Computed values

With r2SCAN+rVV10 on rev-vdW-DF2 geometries, we obtain for an ordered monolayer of C6H6O (R-OH → RO* + H*, R = phenyl, H* on a surface anion) on pristine (110) face of RuO$_2$ (2.55 molecules per square nanometre, with 1 in the computational cell) (remark: not checked against measurements; r2SCAN+rVV10's magnetism here may be an artefact) a work function of the uncoated surface of 5.61 eV.
Calculations on an ordered monolayer of the carboxylic acid C5H10O2 (R-COOH → RCOO* + ½ H2, R = butyl) on clean copper (110) surface (5.58 molecules per square nanometre, with 1 in the computational cell) with optB88-vdW on rev-vdW-DF2 geometries (remark: not checked against measurements; noisy by about 0.05 eV) yield a work function of the uncoated surface of 4.75 eV.
Calculations on an ordered monolayer of the carboxylic acid C11H5F17O2 (R-COOH → RCOO* + ½ H2, R = 1H,1H,2H,2H-perfluorodecyl) on bare WC(0001), ending in W (3.42 molecules per square nanometre, with 1 in the computational cell) with r2SCAN+rVV10 on rev-vdW-DF2 geometries (remark: not checked against measurements) yield a work function of the uncoated surface of 5.14 eV.
With optB88-vdW on rev-vdW-DF2 geometries, we obtain for an ordered monolayer of the carboxylic acid C5H10O2 (R-COOH → RCOO* + ½ H2, R = butyl) on clean rhenium (0001) surface (4.36 molecules per square nanometre, with 2 in the computational cell) (remark: not checked against measurements; noisy by about 0.05 eV) a work function of the uncoated surface of 5.26 eV.
Calculations on an ordered monolayer of the phosphonic acid C18H39O3P (R-PO(OH)2 → RPO3H* + ½ H2, R = octadecyl) on clean rhodium (111) surface (4.6 molecules per square nanometre, with 2 in the computational cell) with optB88-vdW on rev-vdW-DF2 geometries (remark: not checked against measurements; noisy by about 0.05 eV) yield a work function of the uncoated surface of 5.46 eV.
With r2SCAN+rVV10 on rev-vdW-DF2 geometries, we obtain for an ordered monolayer of the phosphonic acid C18H39O3P (R-PO(OH)2 → RPO3H* + ½ H2, R = octadecyl) on bare Ti(0001) (4.49 molecules per nm², 1 per cell) (remark: not checked against measurements; r2SCAN+rVV10's magnetism here may be an artefact) a work function of the uncoated surface of 4.62 eV.
With r2SCAN+rVV10 on rev-vdW-DF2 geometries, we obtain for an ordered monolayer of the sulfonic acid C8H18O3S (R-SO3H → RSO3* + ½ H2, R = octyl) on clean iridium (111) surface (3.93 molecules per square nanometre, with 1 in the computational cell) (remark: not checked against measurements) a work function of the uncoated surface of 5.64 eV.
With optB88-vdW on rev-vdW-DF2 geometries, we obtain for an ordered monolayer of the amine C10H6F17N (R-NH2 → RNH2*, R = 1H,1H,2H,2H-perfluorodecyl) on clean ruthenium (0001) surface (2.65 molecules per square nanometre, with 1 in the computational cell) (remark: not checked against measurements; noisy by about 0.05 eV) a work function of the uncoated surface of 5.33 eV.
Calculations on an ordered monolayer of the carboxylic acid C9H18O2 (R-COOH → RCOO* + ½ H2, R = octyl) on bare (0001) surface of θ-TaN ending in an Ta layer (5.38 molecules per square nanometre, with 2 in the computational cell) with r2SCAN+rVV10 on rev-vdW-DF2 geometries (remark: not checked against measurements) yield a work function of the uncoated surface of 5.24 eV.
Calculations on an ordered monolayer of the amine C6H7N (R-NH2 → RNH2*, R = phenyl) on bare Pt(111) (4.28 molecules per nm², 2 per cell) with rev-vdW-DF2 (remark: not checked against measurements) yield a work function of the uncoated surface of 5.99 eV.
With optB88-vdW on rev-vdW-DF2 geometries, we obtain for an ordered monolayer of the sulfonic acid C6H6O3S (R-SO3H → RSO3* + ½ H2, R = phenyl) on clean tantalum (110) surface (4.35 molecules per square nanometre, with 2 in the computational cell) (remark: not checked against measurements; noisy by about 0.05 eV) a work function of the uncoated surface of 4.99 eV.
With rev-vdW-DF2, we obtain for an ordered monolayer of the alcohol C4H10O (R-OH → RO* + ½ H2, R = butyl) on clean aluminum (111) surface (4.15 molecules per square nanometre, with 2 in the computational cell) (remark: not checked against measurements) a work function of the uncoated surface of 4.23 eV.
With r2SCAN+rVV10 on rev-vdW-DF2 geometries, we obtain for an ordered monolayer of the thiol C6H6S (R-SH → RS* + ½ H2, R = phenyl) on bare Ni(111) (3.85 molecules per nm², 2 per cell) (remark: not checked against measurements) a work function of the uncoated surface of 5.01 eV.
With optB88-vdW on rev-vdW-DF2 geometries, we obtain for an ordered monolayer of the alcohol C12H26O (R-OH → RO* + ½ H2, R = dodecyl) on bare Ag(111) (4.63 molecules per nm², 1 per cell) (remark: not checked against measurements; noisy by about 0.05 eV) a work function of the uncoated surface of 4.80 eV.
Calculations on an ordered monolayer of the phosphonic acid C6H7O3P (R-PO(OH)2 → RPO3H* + ½ H2, R = phenyl) on bare tetragonal W$_2$N(001), of the β-Mo$_2$N type (3.64 molecules per square nanometre, with 2 in the computational cell) with optB88-vdW on rev-vdW-DF2 geometries (remark: not checked against measurements; noisy by about 0.05 eV) yield a work function of the uncoated surface of 4.23 eV.
With optB88-vdW on rev-vdW-DF2 geometries, we obtain for an ordered monolayer of the carboxylic acid C12H24O3 (R-COOH → RCOO* + ½ H2, R = 11-hydroxyundecyl) on clean gold (111) surface (3.92 molecules per square nanometre, with 2 in the computational cell) (remark: not checked against measurements; noisy by about 0.05 eV; without the herringbone reconstruction) a work function of the uncoated surface of 5.50 eV.